Computed values

| crystal | space group | method | result |
|---|---|---|---|
| CsCdBiBr$_{6}$ | P312 | PBEsol | shear modulus (Hill average) 4.15 GPa; Young's modulus (Hill average) 11.17 GPa; elastic constant C11 22.37 GPa; elastic constant C12 12.50 GPa; elastic constant C13 9.40 GPa |
| NaCdP | F-43m | PBEsol | shear modulus (Hill average) 30.08 GPa; Young's modulus (Hill average) 75.40 GPa; elastic constant C11 96.88 GPa; elastic constant C12 28.01 GPa; elastic constant C44 27.48 GPa; Poisson's ratio (Hill average) 0.253 |
| Na$_{2}$TiCrSe$_{4}$ | P2/m | MACE-MPA-0 (machine-learned potential) | shear modulus (Hill average) 25.69 GPa; Young's modulus (Hill average) 64.63 GPa; Poisson's ratio (Hill average) 0.258; longitudinal speed of sound in a polycrystal 4.203 km/s; transverse speed of sound in a polycrystal 2.401 km/s; elastic Debye temperature 285.6 K |
| Nb$_{2}$Mn$_{3}$Ge | R$\bar{3}$m | MACE-MPA-0 (machine-learned potential) | shear modulus (Hill average) 64.76 GPa; Young's modulus (Hill average) 172.4 GPa; elastic constant C11 278.9 GPa; elastic constant C12 150.4 GPa; elastic constant C13 104.4 GPa; elastic constant C33 263.2 GPa |
| Cs$_{2}$YSbTe$_{4}$ | P2/m | PET-OMat-S (machine-learned potential) | shear modulus (Hill average) 14.61 GPa; Young's modulus (Hill average) 36.66 GPa; Poisson's ratio (Hill average) 0.255; longitudinal speed of sound in a polycrystal 2.963 km/s; transverse speed of sound in a polycrystal 1.699 km/s; elastic Debye temperature 163.7 K |
| K$_{3}$In$_{2}$GaO$_{6}$ | C2/m | PBEsol | shear modulus (Hill average) 53.96 GPa; Young's modulus (Hill average) 137.7 GPa; Poisson's ratio (Hill average) 0.276; longitudinal speed of sound in a polycrystal 5.786 km/s; transverse speed of sound in a polycrystal 3.217 km/s |
| K$_{4}$Au$_{4}$SeS$_{3}$ | Pm | PET-MAD-S 1.6 (machine-learned potential) | shear modulus (Hill average) 4.72 GPa; Young's modulus (Hill average) 12.61 GPa; highest zone-centre vibration of the computed cell 326.4 cm⁻¹; energy of mixing from KAuS and KAuSe in the Pnma structure 0.500 meV/atom; Poisson's ratio (Hill average) 0.337; longitudinal speed of sound in a polycrystal 1.985 km/s |
| BaLuCu$_{2}$Ge$_{2}$ | P$\bar{3}$m1 | PET-OMat-S (machine-learned potential) | shear modulus (Hill average) 38.36 GPa; Young's modulus (Hill average) 95.80 GPa; elastic constant C11 135.9 GPa; elastic constant C12 31.00 GPa; elastic constant C13 36.83 GPa; elastic constant C33 96.11 GPa |
| Zr$_{4}$PtCu | I422 | MACE-MPA-0 (machine-learned potential) | shear modulus (Hill average) 22.11 GPa; Young's modulus (Hill average) 62.49 GPa; elastic constant C11 155.4 GPa; elastic constant C12 117.5 GPa; elastic constant C13 91.03 GPa; elastic constant C33 166.8 GPa |
| Sr$_{2}$Al$_{3}$Zn | R$\bar{3}$m | MACE-MPA-0 (machine-learned potential) | shear modulus (Hill average) 30.95 GPa; Young's modulus (Hill average) 74.61 GPa; elastic constant C11 83.18 GPa; elastic constant C12 20.97 GPa; elastic constant C13 20.81 GPa; elastic constant C33 88.30 GPa |
| TaW2Mo5 | I4/mmm | PET-OMat-S (machine-learned potential) | shear modulus (Hill average) 114.4 GPa; Young's modulus (Hill average) 298.8 GPa; elastic constant C11 443.9 GPa; elastic constant C12 161.4 GPa; elastic constant C13 161.7 GPa; elastic constant C33 444.1 GPa |
| ScInSb2Se6 | Pm | PET-OMat-S+D3(BJ) (machine-learned potential) | shear modulus (Hill average) 16.63 GPa; Young's modulus (Hill average) 43.30 GPa; highest zone-centre vibration of the computed cell 252.0 cm⁻¹; Poisson's ratio (Hill average) 0.302 |